Calculated properties

r²SCAN gives LiCa2Ir3 intermetallic (space group P63/mmc) (remark: the magnetic order is undecided) a net magnetic moment μ of 0.22 μ_B/atom.
r²SCAN predicts that NbFe6Ga6 (space group P6/mmm) has a ΔE_f of -0.17 eV per atom.
HSE06 predicts that lithium magnesium silicide (Li2Mg3Si2) (space group R3m) has a calculated direct band gap of 1.16 eV.
PBE gives B2 S1 Si5 (space group I-42m) a volume of 15.8 Å^3/atom.
DD-r2SCANH with spin-orbit coupling gives Na3 O18 P6 Y1 (space group P312) a calculated electronic band gap of 9.60 eV.
r2SCAN+U predicts that sodium nickel iron oxide (Na2NiFe2O5) (space group C2/m) has a calculated direct band gap of 1.49 eV.
r2SCAN+U+rVV10 predicts that potassium vanadium molybdenum chloride (KVMoCl6) (space group P1) has a volume of 27.6 Å^3/atom.
r²SCAN predicts that lithium hafnium arsenide (Li2HfAs2) (space group P-3m1) has a ΔE_f of -0.99 eV per atom.
r²SCAN predicts that CaBe5N4 (space group I-4) has a calculated electronic band gap of 3.16 eV.
r²SCAN predicts that Ba2CoPtO6 (space group P-3m1) has a ΔE_f of -1.86 eV per atom.
vdW-DF3-opt2 predicts that CsRbO (space group R-3m) has a net magnetic moment μ of 0.00 μ_B/atom.
r²SCAN predicts that manganese(III) fluoride (MnF3) (space group R-3c) has a ΔE_f of -2.84 eV per atom. As measured, MnF3 (C2/c) has a formation enthalpy of -1071 kJ/mol (298.15 K).
r²SCAN gives TiW3MoC5 (space group R3m) a ΔE_f of -0.33 eV per atom.
PBE gives cesium zinc hafnium telluride (Cs2ZnHfTe4) (space group I-42m) a volume of 39.8 Å^3/atom.
r²SCAN predicts that TlCrSe2 (space group R3m) has a bulk modulus K of 53 GPa.
r²SCAN predicts that ScMgCo3Ni (space group R3m) has a ΔE_f of -0.21 eV per atom.
r²SCAN predicts that KSbS2 (space group C2/c) has a r2SCAN-calculated ε_inf of 4.90.
r²SCAN gives MgZrIrGa intermetallic (space group F-43m) a volume of 16.4 Å^3/atom.
r2SCAN+U predicts that Sr3Co2O6 (space group C2/m) has a mass per unit volume of 5.29 g/cm3 and a signed distance to the hull of all other phases (positive above) of 19 meV atom⁻¹.
HSE06 gives Cs2ScTlH6 (space group Fm-3m) a calculated electronic band gap of 3.02 eV.
PBEsol+DMFT at 600 K with a fixed double counting predicts that strontium cobalt hydride (SrCoH3) (space group Pm-3m) (double counting: fixed, kelvin: 600) has a DMFT magnetic-ion character of the band-edge states (lesser of the two edge values, 0 if there is no gap or a broad band defines it) of 70 %.
r2SCAN+rVV10 gives ordered ZrI0.5BrCl1.5 (space group Amm2) a net magnetic moment μ of 0.00 μ_B/atom.
r²SCAN gives LiSrBi intermetallic (space group Pnma) a net magnetic moment μ of 0.00 μ_B/atom.
r²SCAN gives calcium europium oxide (Ca4EuO5) (space group I4/mmm) (remark: the magnetic order is undecided) a net magnetic moment μ of 0.70 μ_B/atom.